Calculated properties

Task: estimate the r²SCAN result for Zr2GaSe3S in C2/m (remark: doubtful: it includes the strain energy of another functional's geometry).
Answer: ΔH_mix relative to Zr2GaSe4 (P2/m) and Zr2GaS4 (P2/m) 3.583 meV atom⁻¹

Task: estimate the LDA result for Bi substituting for Mo (site 3 of 3) in TaMo3Se8 in Pm (1 in 6).
Answer: average DOS within approximately ±0.4 eV of the Fermi level 0.404 states/eV per atom